Compound; Symmetry; System; Method; Remark; Result
orthorhombic iron dinitride (FeN2); Pnnm, No. 58; Fe-site Zn (Zn_Fe), 1 in 8; BLYP; -; mean density of states in a window of roughly ±0.4 eV centred on EF 0.773 states/eV per atom
TiV2Ru; F-43m; -; DFT-HSE06; -; mean density of states in a window of roughly ±0.4 eV centred on EF 0.938 states/eV per atom
tetragonal Ti2Rh; I4/mmm, No. 139; -; TM; -; mean density of states in a window of roughly ±0.4 eV centred on EF 0.613 states/eV per atom
TiIrAl5; P4/mmm; Ru substituting for Ir, 1 in 4; DFT-PBEsol; -; mean density of states in a window of roughly ±0.4 eV centred on EF 0.431 states/eV per atom
orthorhombic Y2Pd5Cu5; Pmmm, No. 47; -; r2SCAN+rVV10; -; mean density of states in a window of roughly ±0.4 eV centred on EF 0.306 states/eV per atom
trigonal Mg2ZrPt3; P-3m1, No. 164; neutral Pt vacancy defect (Vac_Pt) (next to 5 Mg and 3 Zr), 36-atom cell; OFR2; -; mean density of states in a window of roughly ±0.4 eV centred on EF 0.481 states/eV per atom
cubic palladium diselenide; -; Pd-site Sc (Sc_Pd), 1 in 8; rev-vdW-DF2; -; mean density of states in a window of roughly ±0.4 eV centred on EF 0.601 states/eV per atom
YTaCo4B4; P4/mmm; -; rev-vdW-DF2; -; mean density of states in a window of roughly ±0.4 eV centred on EF 0.526 states/eV per atom
cubic Y6Al2N; Fm-3m, No. 225; -; HISS; -; mean density of states in a window of roughly ±0.4 eV centred on EF 0.693 states/eV per atom
orthorhombic Zr3Pd3Zn2Al; Amm2, No. 38; -; DFT-HSE06; -; mean density of states in a window of roughly ±0.4 eV centred on EF 0.505 states/eV per atom
monoclinic Y3Sc3P2As3Sb; Cm, No. 8; -; DFT-r2SCAN; -; "mean density of states in a window of roughly ±0.4 eV centred on EF 0.114 states/eV per atom; modulus of rigidity (Hill average) 54.66 GPa; Hill Young's modulus EH 134.6 GPa; mixing energy relative to Sc6P2As3Sb and Y6P2As3Sb in the C2/m structure 29.19 meV/atom; Poisson's ratio (Hill) 0.231; longitudinal wave speed cL in a polycrystal 5.649 km/s"
rhombohedral Pd2AuBi4; R-3m, No. 166; neutral Pd vacancy defect (Vac_Pd), 28-atom cell; rev-vdW-DF2; -; mean density of states in a window of roughly ±0.4 eV centred on EF 0.444 states/eV per atom
tetragonal ordered Ba2.5Sr0.5Mg2; P4/mmm, No. 123; -; r2SCAN+D3(BJ); -; mean density of states in a window of roughly ±0.4 eV centred on EF 0.999 states/eV per atom
PdZnIn4; P4/mmm; Tl substituting for In, 1 in 16; r2SCAN+SOC; -; mean density of states in a window of roughly ±0.4 eV centred on EF 0.320 states/eV per atom
Ca2ScRh7P3; I-4m2; Ti substituting for Ca, 1 in 4; DFT-PBEsol; -; mean density of states in a window of roughly ±0.4 eV centred on EF 0.618 states/eV per atom
monoclinic Sn4GeSi7; Cm, No. 8; -; HSEsol; -; mean density of states in a window of roughly ±0.4 eV centred on EF 0.031 states/eV per atom
tetragonal BaAu2GeSn; P4/nmm, No. 129; neutral Ba vacancy defect (Vac_Ba), 30-atom cell; DFT-r2SCAN; -; mean density of states in a window of roughly ±0.4 eV centred on EF 0.447 states/eV per atom
tetragonal NbFeNi2; I4/mmm, No. 139; -; DFT-PBEsol; -; "mean density of states in a window of roughly ±0.4 eV centred on EF 0.808 states/eV per atom; spin polarization around the Fermi energy -46.97 %; maximum local spin moment 1.702 μB"
orthorhombic Nb6WIr; Amm2, No. 38; Nb-site Sn (Sn_Nb) (site 1 of 4), 1 in 24; DFT-PBEsol; -; mean density of states in a window of roughly ±0.4 eV centred on EF 0.667 states/eV per atom
Zr4SnC2Sb; Amm2; -; WC; -; mean density of states in a window of roughly ±0.4 eV centred on EF 0.444 states/eV per atom
IrAgCu2Al4; P3m1; neutral Al-on-Cu antisite (13-fold site), 32-atom cell; DFT (LDA); -; mean density of states in a window of roughly ±0.4 eV centred on EF 0.242 states/eV per atom
trigonal YAlSi2; P-3m1, No. 164; neutral Si vacancy defect (Vac_Si) (3-fold site), 32-atom cell; DFT-PBEsol; doubtful; mean density of states in a window of roughly ±0.4 eV centred on EF 0.263 states/eV per atom
trigonal NiCuSn2; P-3m1, No. 164; -; BLYP; -; mean density of states in a window of roughly ±0.4 eV centred on EF 0.406 states/eV per atom
tetragonal Zr2RuGe2; P4/mbm, No. 127; neutral interstitial H atom (H_i), 30-atom cell; DFT-PBEsol; -; mean density of states in a window of roughly ±0.4 eV centred on EF 0.411 states/eV per atom